compound	symmetry	system	method	result
ReO3-type aluminum fluoride	-	substitutional gallium on the aluminum site, 1 in every 16 substituted	GGA-PBEsol	energy of substitution 3.93 eV
AuGa	P63/mmc	(11-20) surface, 9.6 Å film	PET-OMat-S (machine-learned potential)	specific surface energy 0.63 J m-2